First-principles data

| Compound | Symmetry | Case | Theory | Result |
|---|---|---|---|---|
| Al3PAs2 | P3m1, No. 156 | external pressure of 3 GPa | r2SCAN meta-GGA | average volume per atom 21.3 Å³/atom |
| B1 scandium monoselenide | - | biaxially strained by +0.75% in the (110) plane | DFT-LDA | average DOS within approximately ±0.2 eV of the Fermi level 0.567 states/eV per atom; mean magnitude of the group velocity on the Fermi surface 6.865 10⁵ m/s; E_strain 1.203 meV atom⁻¹; average of the two in-plane principal stresses (tension taken as positive) 1.311 GPa |
| SrPdO3 | C2/m, No. 12 | biaxially strained by +1% in the (010) plane | SOGGA11 | mean clamped-ion dielectric constant 5.306; zero-frequency electronic refractive index (directional average) 2.304 |
| CaCdGa3 | I-4m2, No. 119 | - | DFT (PBEsol) | average DOS within approximately ±0.2 eV of the Fermi level 0.211 states/eV per atom; shear modulus (VRH average) 32.72 GPa; E_VRH 82.57 GPa; C11 90.86 GPa; C12 39.37 GPa; C13 33.39 GPa |